First-principles data

When a substitutional iodine impurity at the tellurium site (site 1 of 2) in Pt4SSe5Te2 (P3m1, trigonal) (1 in 6) is calculated with rVV10, the substitution energy is 0.3 eV.

When a substitutional chromium impurity at the tungsten site in alpha-tungsten carbide (1 in 18) is calculated with hybrid DFT (HSE06), the substitution energy is 2.0 eV.

We ran DFT (PBEsol) on a substitutional zinc impurity at the aluminum site in AlCo2Ir2MgTi2 (P-4m2, tetragonal) (1 in 4) and found that its substitution energy is 1.2 eV.

We ran DFT (r2SCAN) on a substitutional iridium impurity at the aluminum site (site 1 of 4) in kyanite (Al2O5Si) (1 in 8) and found that its substitution energy is 7.7 eV.

We ran optB88-vdW on a substitutional selenium impurity at the sulfur site (site 1 of 2) in Ga3In3S2Te4 (Cm, monoclinic) (1 in 6) (remark: doubtful: it includes the strain energy of another functional's geometry) and found that its substitution energy is 0.2 eV.

We ran DFT (PBEsol) on a substitutional chromium impurity at the titanium site in C15 Co2Ti (1 in 8) and found that its substitution energy is 1.5 eV.

When a substitutional oxygen impurity at the nitrogen site (next to 2 Al, 1 In, 1 Sc and 2 Y) in AlInN4ScY (Cm, monoclinic) (1 in 16) is calculated with MACE-MPA-0 (machine-learned potential), the substitution energy is -3.2 eV.

We ran PET-OMat-S (machine-learned potential) on a substitutional manganese impurity at the niobium site in Nb3Te (Pm-3n, cubic) (1 in 24) and found that its substitution energy is 0.9 eV.

We ran DFT (PBEsol) on a substitutional cobalt impurity at the ruthenium site in FeMgP2Ru (I-4m2, tetragonal) (1 in 5) and found that its substitution energy is -0.2 eV.

We ran r²SCAN+rVV10 on a substitutional silver impurity at the palladium site in CuHfPd (P4/nmm, tetragonal) (1 in 8) and found that its substitution energy is 1.4 eV.

We ran optB86b-vdW on a substitutional gold impurity at the magnesium site in Ag5CuMg2 (Pbam, orthorhombic) (1 in 8) (remark: doubtful: it includes the strain energy of another functional's geometry) and found that its substitution energy is 0.4 eV.

We ran N12 on Ge substituting for Pb (site 3 of 3) in Pb3Sn2S4Se (C2) (1 in 15) (remark: doubtful: it includes the strain energy of another functional's geometry) and found that its substitution energy is 0.5 eV.

We ran DFT (r2SCAN) on Si substituting for O (site 3 of 4) in Sr2GeO4 (P21/c) (1 in 16) and found that its substitution energy is 7.3 eV.

We ran SevenNet-l3i5 (machine-learned potential) on Sr substituting for Ca in CaSi2 (I41/amd) (1 in 18) and found that its substitution energy is 0.0 eV.

When a substitutional nickel impurity at the platinum site in Al3PtTaTi (Amm2, orthorhombic) (1 in 6) is calculated with DFT (r2SCAN), the substitution energy is 1.3 eV.

When In substituting for Zn in MgHfZn2 (Fm-3m) (1 in 16) is calculated with PET-OMAD-S (machine-learned potential), the substitution energy is 0.5 eV.

When a substitutional germanium impurity at the phosphorus site in lacroixite (AlFNaO4P) (1 in 4) is calculated with DFT (PBEsol), the substitution energy is 5.1 eV.

We ran PET-OMat-S (machine-learned potential) on As substituting for S (next to 3 Cr and 1 Ni) in Cr4NiGaS8 (I-4m2) (1 in 16) and found that its substitution energy is 1.5 eV.

We ran DFT (r2SCAN) on a substitutional aluminum impurity at the germanium site in Ge2Ni2Zr (I4/mmm, tetragonal) (1 in 10) and found that its substitution energy is 0.1 eV.

We ran MACE-MPA-0 (machine-learned potential) on a substitutional iron impurity at the zinc site in kesterite CZTS (1 in 4) and found that its substitution energy is 1.0 eV.

When a substitutional lanthanum impurity at the hafnium site (site 2 of 2) in Hf2S8SnTa (P3m1, trigonal) (1 in 8) is calculated with HSE06+D3(BJ), the substitution energy is 2.1 eV.

We ran DFT (PBEsol) on a substitutional lutetium impurity at the scandium site (12-fold site) in Al2Sc3Zn9 (C2/m, monoclinic) (1 in 6) and found that its substitution energy is -0.1 eV.

When a substitutional hafnium impurity at the scandium site in Cu6ScSi2 (P4/mmm, tetragonal) (1 in 4) is calculated with SOGGA (remark: doubtful: it includes the strain energy of another functional's geometry), the substitution energy is 0.2 eV.

When a substitutional indium impurity at the gallium site in Ga2MoTi3 (P4/mmm, tetragonal) (1 in 8) is calculated with r²SCAN+SOC, the substitution energy is 0.7 eV.